{"compound": "MgZn2Ga3", "space_group": "R-3m", "method": "DFT (r2SCAN)", "V/N [Å³/atom]": 17.4}
{"compound": "MgNiIn2", "space_group": "Cmcm", "method": "DFT (r2SCAN)", "unscreened free-electron (Drude) plasma energy [eV]": 5.50, "lowest bare plasma energy over all polarisations [eV]": 4.45, "position of the lowest plasmon resonance [eV]": 12.38, "percentage of solar radiation absorbed by an opaque slab [%]": 35, "visible transmittance T_vis at a film thickness of 10 nm [%]": 16, "spectral width of the indefinite-permittivity range [eV]": 0.00}
{"compound": "Ru2MnAl intermetallic", "space_group": "P4/mmm", "method": "DFT (r2SCAN)", "Drude plasma energy ħΩ_p [eV]": 4.00, "root mean square (RMS) electron velocity on the Fermi surface [×10⁵ m/s]": 3.91, "ρ·λ [×10⁻¹⁶ Ω m²]": 14.9, "minimum unscreened plasma frequency [eV]": 2.80, "largest principal plasma frequency [eV]": 4.49, "ρλ product along the best axis [×10⁻¹⁶ Ω m²]": 11.8}
{"compound": "Ni3AuN", "space_group": "Pm-3m", "method": "DFT (r2SCAN)", "interband imaginary permittivity ε″ at 3 eV": 10, "interband imaginary permittivity ε″ at 5 eV": 11}